Simulation summary

| compound | system | method | remark | transition level above valence band of amorphous Al2O3 (+2/+1) [eV] | transition level below conduction band of amorphous Al2O3 (+2/+1) [eV] | transition level above valence band of amorphous SiO2 (+2/+1) [eV] | transition level below conduction band of amorphous SiO2 (+2/+1) [eV] |
|---|---|---|---|---|---|---|---|
| oxygen vacancy (V_O) close to the interface between amorphous Al2O3 and amorphous SiO2 | 4.5 Å into the amorphous SiO2 from interface 2, at a site bonded to 2 Si | HSE | one site in one model; a metastable level; not converged with the cell's size; this method missed its lab check | 3.03 | 2.41 | 3.52 | 3.95 |